formula, case, method, remark, result
free-standing monolayer h-BN with a four-atom hole (one N and its three neighbours), 68 atoms per periodic cell of the layer, HSE06+rVV10 on r2SCAN+rVV10 geometries, -, absolute HOMO level on the vacuum scale -6.51 eV; lowest unoccupied molecular orbital (LUMO) energy with respect to vacuum -3.04 eV
one Y atom on free-standing monolayer h-BN with a six-atom hole (one ring), "where it lands, in a periodic sheet of 66 atoms", r2SCAN+rVV10, -, HOMO energy relative to the vacuum level on the atom's side -5.33 eV; lowest unoccupied level relative to vacuum on the atom side -3.23 eV
isolated Cs atom on a suspended pristine 1T-HfS2 monolayer, "adsorption geometry, 48-atom sheet under periodic boundary conditions", r2SCAN+rVV10, the spin state depends on the k-mesh, HOMO energy relative to the vacuum level on the atom's side -3.70 eV; lowest unoccupied level relative to vacuum on the atom side -3.63 eV
one Au atom on free-standing monolayer 1H-MoS2 with a vacancy of one Mo and three of its S neighbours (cut from the upper face), "where it lands from above, in a periodic sheet of 77 atoms", HSE06+rVV10 on r2SCAN+rVV10 geometries, -, HOMO energy relative to the vacuum level on the atom's side -6.05 eV; lowest unoccupied level relative to vacuum on the atom side -5.08 eV